[r²SCAN] orthorhombic Al1 N6 Sc2 Y3 in Cmmm, #65: lowest optical phonon at the zone centre (negative if imaginary) = -305.5 cm⁻¹
[TASK] monoclinic As1 Co2 Sb1 Te2 in P2_1, #4: calculated band gap = 0.56 eV
[r²SCAN] InAl2As3 in I-4m2: lowest optical phonon at the zone centre (negative if imaginary) = 68.54 cm⁻¹
[PBEsol+DMFT] orthorhombic Br1 Cl3 Pd1 Tl2 in Amm2, #38, uniaxially strained by -1.6% along [001]: largest lasting moment of a d shell in the paramagnet = 0.000 μB, largest instantaneous moment of a d shell = 0.808 μB
[HSE] CsCl-type MnPd, shear strain of +5.4% between the [110] and [001] directions (remark: not the ground state): density of states within about 0.2 eV of the Fermi level = 0.403 states/eV per atom, spin polarisation near the Fermi level = -31.08 %, largest spin moment on one atom = 4.472 μB, energy relative to the unstrained cell = 10.48 meV/atom, shear stress = 3.932 GPa; vs expt.: unstrained MnPd (P4/mmm): ordered moment 4.4 μB (for Mn, neutron diffraction)
[rVV10] monoclinic Cd1 I2 O2 Pb2 in C2/m, #12 (remark: without LO-TO splitting): highest zone-center phonon frequency = 414 cm-1
[GGA-PBEsol] tetragonal Ba1 H1 K1 O1 in P4/nmm, #129: volume = 21.4 Å³/atom
[PET-MAD-S 1.6 (machine-learned potential)] tetragonal ordered MgGe0.5Si0.5As2 in I-42m, #121 (remark: without LO-TO splitting): highest zone-center phonon frequency = 390 cm-1
[GGA-PBEsol] Cr3C in Immm: volume = 10.0 Å³/atom
[AM05] palladium (Pd), uniaxially strained by +3.6% along [110]: density of states within about 0.2 eV of the Fermi level = 2.133 states/eV per atom, mean Fermi velocity = 3.045 10⁵ m/s, Drude plasma energy (mean over directions) = 7.570 eV, resistivity times mean free path, ρλ (mean over directions) = 3.995 10⁻¹⁶ Ω m², energy relative to the unstrained cell = 6.798 meV/atom, uniaxial stress, positive in tension = 3.568 GPa; vs expt.: unstrained Pd (Fm-3m): plasma energy 5.67 eV (from infrared Drude fit, optical)
[DFT-LDA] tetragonal Cu1 Rh2 Zn1 in I-4m2, #119: density of states within about 0.2 eV of the Fermi level = 1.254 states/eV per atom, mean Fermi velocity = 1.940 10⁵ m/s, largest spin moment on one atom = 0.000 μB
[HSE] orthorhombic Al1 B4 Mo1 in Immm, #71: calculated band gap = 0.00 eV
[GGA-PBEsol] triclinic Ag2 Hg1 S2 Se1 Te1 Zr1 in P1, #1: volume = 26.4 Å³/atom
[WC] trigonal Ca1 La2 Se3 in P-3m1, #164, lattice parameters set to BaLa2Se3 values: density of states within about 0.2 eV of the Fermi level = 0.503 states/eV per atom
[AM05] cadmium telluride (CdTe): calculated smallest direct gap = 0.629 eV; vs expt.: band gap 1.45 eV (cubic)
[r²SCAN] Zr2PdN in R3m: density = 8.023 g/cm³, mean distance to the nearest neighbour = 2.408 Å, lattice constant a = 3.228 Å, lattice constant c = 20.84 Å, mean distance from the Zr site to its 3 nearest neighbours = 2.265 Å
[PET-MAD-S 1.6 (machine-learned potential)] monoclinic ordered NbTe1.25S0.75 in Cm, #8 (remark: doubtful: it includes the strain energy of another functional's geometry): formation energy = -0.77 eV/atom
[DFT-LDA] orthorhombic ordered Sn0.25Si0.25Ge0.5 in Pmm2, #25, uniaxially strained by -1.6% along [100]: calculated band gap = 0.00 eV
[BLYP] tetragonal Au1 Ba1 Cd1 Ge2 in I-4m2, #119: density of states within about 0.2 eV of the Fermi level = 0.284 states/eV per atom
[GGA-PBEsol] Ta2Cu2In in I4/mmm: resistivity times mean free path, ρλ (along c) = 10.62 10⁻¹⁶ Ω m²
[LAK] Ba4Mg2Sb3As in Cm: mean electron effective mass = 0.40 m_e
[PET-MAD-S 1.6 (machine-learned potential)] orthorhombic C1 Si7 in Pmm2, #25, uniaxially strained by -0.8% along [100]: volume = 17.1 Å³/atom
[HISS] cubic Mn3 Pd1 in Pm-3m, #221: calculated band gap = 0.00 eV
[r²SCAN] GaBr2I in P63/mmc: volume = 40.9 Å³/atom